HSE predicts that the (100) face of intermetallic YPt5Al2 [I4/mmm, #139] (film 6.1 angstroms in thickness) (remark: doubtful) has a density of states within about 0.2 eV of the Fermi level of 0.252 states/eV per atom. WC gives intermetallic Au3Ag3In2 [P3m1, #156] (remark: doubtful) a density of states within about 0.2 eV of the Fermi level of 0.330 states/eV per atom. r²SCAN predicts that the (110) surface of MnCoGa [I4mm] (10.4 Å film) has a density of states within about 0.2 eV of the Fermi level of 0.282 states/eV per atom, a spin polarisation near the Fermi level of 52.90 % and a largest spin moment on one atom of 3.851 μB. HSE predicts that a (110) slab of intermetallic Rh8Pt (approximately 11 Å thick, {100} in cubic notation, with cobalt replacing the outermost rhodium) has a density of states within about 0.2 eV of the Fermi level of 0.513 states/eV per atom, a spin polarisation near the Fermi level of -2.56 % and a largest spin moment on one atom of 2.483 μB. r2SCAN+SOC predicts that the (100) surface of TiPtSi2 [Pmn21] (8.0 Å film) has a density of states within about 0.2 eV of the Fermi level of 0.435 states/eV per atom. GGA-PBEsol gives the (100) face of ZrMn2P2 (zirconium manganese phosphide) [I4/mmm, #139] (film 5.7 angstroms in thickness) a density of states within about 0.2 eV of the Fermi level of 1.112 states/eV per atom, a spin polarisation near the Fermi level of -19.41 % and a largest spin moment on one atom of 1.999 μB. r2SCAN+SOC predicts that the (010) surface of WRu6Al5 [Cmmm] (6.3 Å film) has a density of states within about 0.2 eV of the Fermi level of 0.626 states/eV per atom. MS-B86bl predicts that the (101) face of intermetallic V5Mo4Rh [P4/mmm, #123] (film 11.9 angstroms in thickness) has a density of states within about 0.2 eV of the Fermi level of 0.945 states/eV per atom. DFT-LDA predicts that the (110) face of intermetallic RuIr3 [P4/mmm, #123] (film 7.6 angstroms in thickness) has a density of states within about 0.2 eV of the Fermi level of 1.461 states/eV per atom. GGA-PBEsol predicts that the (10-10) face of LaScNiP2 (lanthanum scandium nickel phosphide) [P63mc, #186] (film 10.4 angstroms in thickness) has a density of states within about 0.2 eV of the Fermi level of 0.569 states/eV per atom. r2SCAN-L gives the (101) face of intermetallic TaCo4Al5 [P4/mmm, #123] (film 11.1 angstroms in thickness) a density of states within about 0.2 eV of the Fermi level of 0.640 states/eV per atom. DFT-LDA gives an isolated sheet of ZrV2SnSe8 (zirconium vanadium tin selenide) [C2, #5] (2 monolayers) a density of states within about 0.2 eV of the Fermi level of 0.502 states/eV per atom, a spin polarisation near the Fermi level of 37.79 % and a largest spin moment on one atom of 0.851 μB. DFT-LDA gives the (10-10) face of ScNb2B6 (scandium niobium boride) [P6/mmm, #191] (film 18.6 angstroms in thickness) a density of states within about 0.2 eV of the Fermi level of 0.228 states/eV per atom. r²SCAN predicts that the (100) face of intermetallic BaAg3In [I4mm, #107] (film 5.0 angstroms in thickness) has a density of states within about 0.2 eV of the Fermi level of 0.538 states/eV per atom. HSE predicts that the (001) face of NiBi2O6 (nickel bismuth oxide) [P42/mnm, #136] (film 19.5 angstroms in thickness) has a density of states within about 0.2 eV of the Fermi level of 0.083 states/eV per atom and a spin polarisation near the Fermi level of 87.53 %. rev-vdW-DF2 gives the (001) face of tetragonal CsO2 (film 10.7 angstroms in thickness) a density of states within about 0.2 eV of the Fermi level of 2.425 states/eV per atom. r²SCAN predicts that AgCuSb (silver copper antimonide) [I4/mmm, #139] has a density of states within about 0.2 eV of the Fermi level of 0.349 states/eV per atom. TM predicts that intermetallic MgZrPdZn [F-43m, #216] has a density of states within about 0.2 eV of the Fermi level of 0.506 states/eV per atom and a mean Fermi velocity of 3.895 10⁵ m/s. GGA-PBEsol gives Ta3W4Mo [P4/mmm] a density of states within about 0.2 eV of the Fermi level of 0.470 states/eV per atom, a shear modulus (Hill average) of 111.3 GPa, a Young's modulus (Hill average) of 294.1 GPa, an elastic constant C11 of 447.6 GPa, an elastic constant C12 of 195.1 GPa and an elastic constant C13 of 181.6 GPa. r²SCAN gives the (110) face of intermetallic BaSr2Ca3 [P4/mmm, #123] (film 6.5 angstroms in thickness) a density of states within about 0.2 eV of the Fermi level of 1.472 states/eV per atom. r²SCAN gives the (10-11) surface of CaPt6B2 [P6/mmm] (3.6 Å film) a density of states within about 0.2 eV of the Fermi level of 0.406 states/eV per atom. r2SCAN+rVV10 predicts that the (11-20) face of ScSe (scandium selenide) [P-6m2, #187] (film 16.3 angstroms in thickness) has a density of states within about 0.2 eV of the Fermi level of 0.957 states/eV per atom. optPBE-vdW predicts that the (100) face of Pd2Ge3 (palladium germanide) [Pnma, #62] (film 8.4 angstroms in thickness) (remark: doubtful) has a density of states within about 0.2 eV of the Fermi level of 0.652 states/eV per atom. r²SCAN gives the (101) face of intermetallic Hf5CuZn4 [P4/mmm, #123] (film 9.5 angstroms in thickness) a density of states within about 0.2 eV of the Fermi level of 0.885 states/eV per atom. HSEsol gives the (10-10) surface of Fe6SiGe2 [P-62m] (16.7 Å film) a density of states within about 0.2 eV of the Fermi level of 0.358 states/eV per atom, a spin polarisation near the Fermi level of -31.52 % and a largest spin moment on one atom of 3.029 μB. GGA-PBEsol predicts that the (001) face of MgYGe (magnesium yttrium germanide) [I4/mmm, #139] (film 22.7 angstroms in thickness) has a density of states within about 0.2 eV of the Fermi level of 0.283 states/eV per atom. GGA-PBEsol predicts that the (001) surface of MoRu6Al5 [Immm] (12.7 Å film) has a density of states within about 0.2 eV of the Fermi level of 0.674 states/eV per atom. r2SCAN+D3(BJ)-ATM+SOC gives the (110) surface of Ba2SrCa [P4mm] (16.9 Å film) a density of states within about 0.2 eV of the Fermi level of 1.438 states/eV per atom. HSE12 gives intermetallic HfTa5Mo4 [P4/mmm, #123] a density of states within about 0.2 eV of the Fermi level of 0.688 states/eV per atom. rMS-RPBEl predicts that the (001) surface of VPt4Pd2 [C2/m] (12.2 Å film) has a density of states within about 0.2 eV of the Fermi level of 1.201 states/eV per atom. r2SCAN+D4 gives the (001) surface of NaHg [Cmcm] (7.7 Å film) a density of states within about 0.2 eV of the Fermi level of 0.337 states/eV per atom. r²SCAN gives intermetallic V3Ir [Fm-3m, #225] a density of states within about 0.2 eV of the Fermi level of 0.631 states/eV per atom and a mean Fermi velocity of 2.717 10⁵ m/s.